[PBEsol (partly with r²SCAN force constants) + T-matrix and Boltzmann transport] zinc-blende GaP (F-43m), Cl on P's site, charge +2, no free-carrier scattering (remark: the same calculation in r2SCAN missed its lab check on dopants that give free carriers; the defect's scattering is probably a little low): critical defect density n_c for a 10% loss of lattice thermal conductivity (LTC) at room temperature = 1.9e+18 cm⁻³, critical defect density n_c for a 50% loss of lattice thermal conductivity (LTC) at room temperature = 4e+19 cm⁻³
[DFT (r2SCAN)] scandium trialuminide (Al3Sc) (No. 221), Ge on the Al site (Ge_Al): QTAIM atomic charge q(Ge) = -1.44 e, Ge site moment, m(Ge) = 0.0 μB, relaxation volume = -0.9 Å³, shortest germanium-scandium distance = 2.84 angstrom, shortest germanium-aluminum distance = 2.93 angstrom
[dielectric-dependent range-separated hybrid r²SCAN] single Mo atom adsorbed on a suspended 2H-MoSe2 monolayer (remark: a charge is only barely stable): highest thermodynamically stable charge state = 1 e, most negative thermodynamically stable charge = -2 e
[rev-vdW-DF2] splitting of adsorbed SiHCl3 into adsorbed SiCl3 and one hydrogen adatom on the silicon-terminated (210) face of HfSi (axis lengths b < c < a) (remark: not checked against measurements): energy of reaction with all species adsorbed separately = -0.38 eV
[PBE0-D3(BJ)//ωB97X-D3(BJ)] gas-phase dissociation In(allyl)Me2 → InMe2 + allyl (remark: not checked against measurements): bond dissociation energy D_0 = 1.95 eV
[PBE0-D3(BJ)/SMD//B3LYP-D4 with no outer waters and a literature proton hydration energy] deprotonation of [Hg(OH)2(H2O)] to [Hg(OH)3]⁻ and H⁺ in aqueous solution (remark: the same calculation in ωB97M-V/SMD missed its lab check; the method's mean absolute error on like measurements is 4.1 log units): −log K_a at 25 °C = 22.6
[rev-vdW-DF2] hydroxylated monoclinic HfO2(-111), with 2.3 terminal OH and 2.3 bridging OH per nm², band of the O-H stretch of OH bonded to Hf (one mode per cell) at the reacting site before the step OH* + EtSH → SEt* + H2O, 1.3 nm² cell: average length of the stretching bonds = 0.972 angstrom
[DFT (r2SCAN)] silicon-doped ZrO2 in the polar Pca2_1 phase, Si on 6.25% of cation sites, fully relaxed Zr30Si2O64 supercell, one special quasi-random structure (remark: not checked against measurements): lattice constant a = 5.328 angstrom, b = 5.060 angstrom, cell length c = 5.074 angstrom
[DFT-PBEsol] δ-titanium(III) nitride: a = 4.2041 angstrom [lab value: a = 4.25 Å (rock-salt, annealed at 1700 C)]
[HSE06 on r²SCAN geometries] amorphous InGaZnO4, O atom (bonded to 3 In and 1 Zn; 3.82 Å from the defect) at interstitial H (charge -1; as H on metal; nearest metals Zn at 1.6 Å, Zn at 1.8 Å, Ga at 2.6 Å, Zn at 2.7 Å and In at 3.2 Å) (remark: such values missed their lab check; a learned potential made the glass; usually not the lowest form at this charge; the sign means little, as η is near 1): oxygen-17 quadrupolar coupling C_Q = 2.35 MHz
[LAK + Landauer transport] Σ17 (410)[001] symmetric tilt grain boundary in bcc W (remark: the same calculation in r2SCAN missed its lab check): AR = 1.28 fΩ m², average probability of electron reflection = 49.6 %, Landauer–Büttiker conductance per unit area = 0.3891 ×10¹⁵ S/m²
[r²SCAN+rVV10] Lu-substituted wurtzite AlN (16.7% cation-site substitution), (0001)-oriented film at -2% biaxial strain, single Al40Lu8N48 special quasirandom structure: average AIM (Bader) charge of Al = 2.50 e, average AIM (Bader) charge of Lu = 1.92 e, average AIM (Bader) charge of N = -2.40 e